Crystal	Space group	Case	Functional	Remark	Result
rhombohedral GaAlAsP	R3m	temperature: 300	Boltzmann equation in r²SCAN	-	lattice thermal conductivity (κ$_{xx}$ + κ$_{yy}$ + κ$_{zz}$)/3 at 300 K (r2SCAN, BTE) 47.40 W m-1 K-1; lattice contribution to the thermal conductivity along the least conducting axis at 300 K, calculated by solving the BTE with the r²SCAN functional 38.83 W m-1 K-1; lattice thermal conductivity anisotropy ratio κ$_{max}$/κ$_{min}$ at 300 K (BTE, r2SCAN) 1.33; average frequency-normalised phonon linewidth at 300 K (Boltzmann transport, r2SCAN) 0.37 %; relative coherence contribution to the lattice thermal conductivity at 300 K (BTE, r2SCAN) 0.20 %
Gd3CuO6	P-1	temperature: 300	Boltzmann equation in r²SCAN	without scattering by spins	lattice thermal conductivity (κ$_{xx}$ + κ$_{yy}$ + κ$_{zz}$)/3 at 300 K (r2SCAN, BTE) 3.30 W m-1 K-1; minimum over directions of the r2SCAN lattice thermal conductivity (LTC) at 300 K 2.76 W m-1 K-1; lattice thermal conductivity anisotropy ratio κ$_{max}$/κ$_{min}$ at 300 K (BTE, r2SCAN) 1.32
HgCd2O3	C2/m	temperature: 300	Boltzmann equation in r²SCAN	-	lattice thermal conductivity (κ$_{xx}$ + κ$_{yy}$ + κ$_{zz}$)/3 at 300 K (r2SCAN, BTE) 5.96 W m-1 K-1; lattice contribution to the thermal conductivity along the least conducting axis at 300 K, calculated by solving the BTE with the r²SCAN functional 4.58 W m-1 K-1; lattice thermal conductivity anisotropy ratio κ$_{max}$/κ$_{min}$ at 300 K (BTE, r2SCAN) 1.75; r2SCAN average phonon linewidth-to-frequency ratio at 300 K 4.2 %; proportion of the phonon thermal conductivity due to interband tunnelling at 300 K in r2SCAN 4.48 %
triclinic Zr$_{3}$SnO$_{8}$	P1	temperature: 300, grain: 20	Boltzmann equation in r²SCAN	-	lattice thermal conductivity (κ$_{xx}$ + κ$_{yy}$ + κ$_{zz}$)/3 at 300 K (r2SCAN, BTE) 6.75 W m-1 K-1; lattice contribution to the thermal conductivity along the least conducting axis at 300 K, calculated by solving the BTE with the r²SCAN functional 6.09 W m-1 K-1; lattice thermal conductivity anisotropy ratio κ$_{max}$/κ$_{min}$ at 300 K (BTE, r2SCAN) 1.24; average frequency-normalised phonon linewidth at 300 K (Boltzmann transport, r2SCAN) 1.82 %; relative coherence contribution to the lattice thermal conductivity at 300 K (BTE, r2SCAN) 6.16 %; r2SCAN orientationally averaged lattice thermal conductivity κ$_{lat}$ for 20 nm grains at 300 K 3.14 W m-1 K-1
chalcopyrite CuAlSe$_{2}$	-	-	Boltzmann equation in r²SCAN	-	lattice thermal conductivity (κ$_{xx}$ + κ$_{yy}$ + κ$_{zz}$)/3 at 300 K (r2SCAN, BTE) 5.72 W m-1 K-1; lattice contribution to the thermal conductivity along the least conducting axis at 300 K, calculated by solving the BTE with the r²SCAN functional 5.56 W m-1 K-1; lattice thermal conductivity anisotropy ratio κ$_{max}$/κ$_{min}$ at 300 K (BTE, r2SCAN) 1.09; average frequency-normalised phonon linewidth at 300 K (Boltzmann transport, r2SCAN) 1.75 %; relative coherence contribution to the lattice thermal conductivity at 300 K (BTE, r2SCAN) 1.96 %
Zn3BeTe4	I-42m	temperature: 300	Boltzmann equation in r²SCAN+rVV10	-	lattice thermal conductivity (κ$_{xx}$ + κ$_{yy}$ + κ$_{zz}$)/3 at 300 K (r2SCAN, BTE) 15.83 W m-1 K-1; lattice contribution to the thermal conductivity along the least conducting axis at 300 K, calculated by solving the BTE with the r²SCAN functional 15.19 W m-1 K-1; lattice thermal conductivity anisotropy ratio κ$_{max}$/κ$_{min}$ at 300 K (BTE, r2SCAN) 1.06; average frequency-normalised phonon linewidth at 300 K (Boltzmann transport, r2SCAN) 0.68 %; relative coherence contribution to the lattice thermal conductivity at 300 K (BTE, r2SCAN) 0.56 %
trigonal Mg$_{5}$CdO$_{6}$	P$\bar{3}$m1	temperature: 300	Boltzmann equation in r²SCAN	-	lattice thermal conductivity (κ$_{xx}$ + κ$_{yy}$ + κ$_{zz}$)/3 at 300 K (r2SCAN, BTE) 13.54 W m-1 K-1; lattice contribution to the thermal conductivity along the least conducting axis at 300 K, calculated by solving the BTE with the r²SCAN functional 6.91 W m-1 K-1; lattice thermal conductivity anisotropy ratio κ$_{max}$/κ$_{min}$ at 300 K (BTE, r2SCAN) 2.44; average frequency-normalised phonon linewidth at 300 K (Boltzmann transport, r2SCAN) 1.25 %; relative coherence contribution to the lattice thermal conductivity at 300 K (BTE, r2SCAN) 5.16 %
tetragonal Ag$_{2}$CdSiS$_{4}$	I$\bar{4}$	temperature: 300	Boltzmann equation in r²SCAN	-	lattice thermal conductivity (κ$_{xx}$ + κ$_{yy}$ + κ$_{zz}$)/3 at 300 K (r2SCAN, BTE) 0.51 W m-1 K-1; lattice contribution to the thermal conductivity along the least conducting axis at 300 K, calculated by solving the BTE with the r²SCAN functional 0.43 W m-1 K-1; lattice thermal conductivity anisotropy ratio κ$_{max}$/κ$_{min}$ at 300 K (BTE, r2SCAN) 1.26; r2SCAN average phonon linewidth-to-frequency ratio at 300 K 5.9 %; proportion of the phonon thermal conductivity due to interband tunnelling at 300 K in r2SCAN 27.64 %
tetragonal Cd$_{4}$ZnS$_{5}$	I$\bar{4}$	temperature: 300	Boltzmann equation in r²SCAN	-	lattice thermal conductivity (κ$_{xx}$ + κ$_{yy}$ + κ$_{zz}$)/3 at 300 K (r2SCAN, BTE) 8.76 W m-1 K-1; minimum over directions of the r2SCAN lattice thermal conductivity (LTC) at 300 K 7.70 W m-1 K-1; lattice thermal conductivity anisotropy κ$_{max}$/κ$_{min}$ at 300 K (r2SCAN) 1.21; r2SCAN average phonon linewidth-to-frequency ratio at 300 K 0.9 %; relative coherence contribution to the lattice thermal conductivity at 300 K (BTE, r2SCAN) 1.03 %
InNb3O9	Cc	temperature: 300	Boltzmann equation in r²SCAN	-	lattice thermal conductivity (κ$_{xx}$ + κ$_{yy}$ + κ$_{zz}$)/3 at 300 K (r2SCAN, BTE) 4.11 W m-1 K-1; minimum over directions of the r2SCAN lattice thermal conductivity (LTC) at 300 K 3.47 W m-1 K-1; lattice thermal conductivity anisotropy ratio κ$_{max}$/κ$_{min}$ at 300 K (BTE, r2SCAN) 1.35; average frequency-normalised phonon linewidth at 300 K (Boltzmann transport, r2SCAN) 2.22 %; relative coherence contribution to the lattice thermal conductivity at 300 K (BTE, r2SCAN) 13.82 %
ScTe5	P-1	temperature: 300, grain: 50	Boltzmann equation in r²SCAN	-	lattice thermal conductivity (κ$_{xx}$ + κ$_{yy}$ + κ$_{zz}$)/3 at 300 K (r2SCAN, BTE) 0.51 W m-1 K-1; lattice contribution to the thermal conductivity along the least conducting axis at 300 K, calculated by solving the BTE with the r²SCAN functional 0.37 W m-1 K-1; lattice thermal conductivity anisotropy ratio κ$_{max}$/κ$_{min}$ at 300 K (BTE, r2SCAN) 2.01; average frequency-normalised phonon linewidth at 300 K (Boltzmann transport, r2SCAN) 4.17 %; relative coherence contribution to the lattice thermal conductivity at 300 K (BTE, r2SCAN) 20.53 %; r2SCAN orientationally averaged lattice thermal conductivity κ$_{lat}$ for 50 nm grains at 300 K 0.4 W m-1 K-1
tetragonal Al$_{2}$BiSb	I$\bar{4}$2d	temperature: 300, grain: 50	Boltzmann equation in r²SCAN+rVV10	-	lattice thermal conductivity (κ$_{xx}$ + κ$_{yy}$ + κ$_{zz}$)/3 at 300 K (r2SCAN, BTE) 18.29 W m-1 K-1; lattice contribution to the thermal conductivity along the least conducting axis at 300 K, calculated by solving the BTE with the r²SCAN functional 16.94 W m-1 K-1; lattice thermal conductivity anisotropy ratio κ$_{max}$/κ$_{min}$ at 300 K (BTE, r2SCAN) 1.12; average frequency-normalised phonon linewidth at 300 K (Boltzmann transport, r2SCAN) 0.27 %; relative coherence contribution to the lattice thermal conductivity at 300 K (BTE, r2SCAN) 0.51 %; average lattice thermal conductivity at 300 K for a grain size of 50 nm (BTE, r2SCAN) 4.47 W m-1 K-1